First-principles data

[at 1064 nm, r2SCAN carried to HSE06's gap by Miller's rule] NbPb2LiO5 [P4mm], wavelength: 1064: largest effective nonlinear optical coefficient d_eff under phase matching at 1064 nm = 0.00 pm/V, nonlinear optical figure of merit d²/n³ for phase matching at 1064 nm = 0.00 pm²/V², Kurtz–Perry effective NLO coefficient dKP at a fundamental wavelength of 1064 nm = 2.44 pm/V, largest nonlinear optical coefficient d at 1064 nm with all waves polarised in the same direction = 5.93 pm/V